First-principles data

Within r2SCAN, cubic Hf<sub>7</sub>WO<sub>16</sub> [#225] is found to have an elastic shear modulus of 128 GPa and a modulus of elasticity of 332 GPa.

triclinic Y<sub>11</sub>PtF<sub>36</sub> [#1] was studied in r2SCAN, where its D<sub>calc</sub> equals 5.56 g/cm³, its formation energy ΔE<sub>cp</sub> relative to the most competing phases equals 69 meV per atom and its atomisation energy per atom equals 5.88 eV per atom.

orthorhombic GaRuO<sub>4</sub> [#65] was studied in r2SCAN, where its max. atomic moment equals 1.51 μ_B, its saturation magnetisation μ_0M_s equals 0.00 T, its absolute spin polarisation at the Fermi level equals 0.00 % and its E(lowest non-FM order) − E(FM) equals -31 meV per magnetic atom.

cubic Ca<sub>6</sub>MoO<sub>8</sub> [#225] was studied in HSE06, where its theoretical energy band gap equals 1.81 eV.